Computed values

gas-phase dissociative ionization e⁻ + Rh(hfac)(CO) → Rh(CO)⁺ + hfac + 2 e⁻, hfac: hexafluoroacetylacetonato
functional: B2GP-PLYP-D3(BJ)//ωB97X-D3(BJ)
remark: not checked against measurements
0 K thermochemical limit for the reaction: 11.75 eV

the gas-phase dissociative ionization e⁻ + Mo(CO)2(PF3) → Mo(CO)2 + PF3⁺ + 2 e⁻
functional: r2SCAN-D4//ωB97X-D3(BJ)
remark: not checked against measurements; a ground state's spin is unsure
0 K thermochemical limit for the reaction: 13.55 eV

the gas-phase dissociative electron attachment e⁻ + CuCp(NCMe) → Cu(NCMe)⁻ (as loosely held pieces) + Cp, NCMe: acetonitrile
functional: B2GP-PLYP-D3(BJ)//ωB97X-D3(BJ)
remark: not checked against measurements
0 K thermochemical limit for the reaction: 2.46 eV

gas-phase dissociative ionization e⁻ + YCl3(NHMe2) → YCl3⁺ + HNMe2 + 2 e⁻
functional: B2GP-PLYP-D3(BJ)//ωB97X-D3(BJ)
remark: not checked against measurements
0 K thermochemical limit for the reaction: 12.39 eV

e + RhH(CO)₃ → CO + RhH(CO)₂+ + 2e (dissociative ionization, gas phase)
functional: CCSD(T)//ωB97X-D3(BJ)
remark: not checked against measurements
0 K thermochemical limit for the reaction: 9.54 eV

dissociative electron attachment to gas-phase SOF₄ yielding F⁻ and SOF₃
functional: CCSD(T)//ωB97X-D3(BJ)
remark: not checked against measurements
0 K thermochemical limit for the reaction: 0.43 eV

process IrFCl(g) + e⁻ → IrCl(g) + F⁺(g) + 2e⁻
functional: PBE0-D3(BJ)//ωB97X-D3(BJ)
remark: not checked against measurements
0 K thermochemical limit for the reaction: 22.03 eV

gas-phase negative ion production via e⁻ + CH₂=CHCN → CHCHCN + H⁻, parent molecule: acrylonitrile
functional: PBE0-D3(BJ)//ωB97X-D3(BJ)
remark: not checked against measurements
0 K thermochemical limit for the reaction: 4.10 eV

F⁻ + HfF(OH)₂⁺ ion-pair channel of gas-phase HfF₂(OH)₂ under electron impact
functional: ωB97M-V//ωB97X-D3(BJ)
remark: not checked against measurements
0 K thermochemical limit for the reaction: 10.48 eV

gas-phase dissociative ionization e⁻ + ZnCl2(PMe3) → ZnCl(PMe3)⁺ + Cl + 2 e⁻
functional: B2GP-PLYP-D3(BJ)//ωB97X-D3(BJ)
remark: not checked against measurements
0 K thermochemical limit for the reaction: 9.89 eV

the gas-phase dissociative electron attachment e⁻ + SiClBr2I → SiBr2I + Cl⁻
functional: r2SCAN-D4//ωB97X-D3(BJ)
remark: not checked against measurements
0 K thermochemical limit for the reaction: 0.71 eV

the gas-phase dissociative electron attachment e⁻ + AsOI → AsI + O⁻
functional: B2GP-PLYP-D3(BJ)//ωB97X-D3(BJ)
remark: not checked against measurements
0 K thermochemical limit for the reaction: 3.64 eV

process COF₂(g) + e⁻ → CF₂(g) + O⁺(g) + 2e⁻
functional: B2GP-PLYP-D3(BJ)//ωB97X-D3(BJ)
remark: not checked against measurements
0 K thermochemical limit for the reaction: 20.42 eV

gas-phase dissociative electron attachment e⁻ + RhCp(chd) → Rh(chd) + Cp⁻, chd: 1,3-cyclohexadiene
functional: ωB97M-V//ωB97X-D3(BJ)
remark: not checked against measurements
0 K thermochemical limit for the reaction: 2.63 eV

gas-phase dissociative electron attachment e⁻ + ZrCp2Cl2 → ZrCp2Cl⁻ + Cl
functional: PBE0-D3(BJ)//ωB97X-D3(BJ)
remark: not checked against measurements; a ground state's spin is unsure
0 K thermochemical limit for the reaction: 3.87 eV

gas-phase dissociative electron attachment e⁻ + GeMe3(SMe) → GeMe2(SMe) + CH3⁻
functional: r2SCAN-D4//ωB97X-D3(BJ)
remark: not checked against measurements
0 K thermochemical limit for the reaction: 3.15 eV

gas-phase dissociative electron attachment e⁻ + Al(SiMe3)Cl → AlCl⁻ + SiMe3
functional: B2GP-PLYP-D3(BJ)//ωB97X-D3(BJ)
remark: not checked against measurements
0 K thermochemical limit for the reaction: 1.01 eV

process ZnFI(g) + e⁻ → ZnF(g) + I⁺(g) + 2e⁻
functional: B2GP-PLYP-D3(BJ)//ωB97X-D3(BJ)
remark: not checked against measurements
0 K thermochemical limit for the reaction: 13.48 eV

dissociative electron attachment to gas-phase SiH₂F₂ yielding F⁻ and SiH₂F
functional: PBE0-D3(BJ)//ωB97X-D3(BJ)
remark: not checked against measurements
0 K thermochemical limit for the reaction: 3.32 eV

dissociative electron attachment to gas-phase Ta(O)H₂ yielding H⁻ and Ta(O)H
functional: B2GP-PLYP-D3(BJ)//ωB97X-D3(BJ)
remark: not checked against measurements; a ground state's spin is unsure
0 K thermochemical limit for the reaction: 2.74 eV

the gas-phase ion-pair formation e⁻ + Se(CF3)2 → Se(CF3)⁻ + CF3⁺ + e⁻
functional: B2GP-PLYP-D3(BJ)//ωB97X-D3(BJ)
remark: not checked against measurements
0 K thermochemical limit for the reaction: 8.75 eV

H⁻ + CHBrI⁺ ion-pair channel of gas-phase CH₂BrI under electron impact
functional: PBE0-D3(BJ)//ωB97X-D3(BJ)
remark: not checked against measurements
0 K thermochemical limit for the reaction: 11.32 eV

fragmentation of an isolated RhCl(NH₂) molecule into RhCl⁻ and NH₂ upon electron attachment
functional: r2SCAN-D4//ωB97X-D3(BJ)
remark: not checked against measurements; a ground state's spin is unsure
0 K thermochemical limit for the reaction: 0.95 eV

the gas-phase dissociative electron attachment e⁻ + TiCl(OH)2 → TiCl(OH)⁻ + OH
functional: r2SCAN-D4//ωB97X-D3(BJ)
remark: not checked against measurements
0 K thermochemical limit for the reaction: 4.39 eV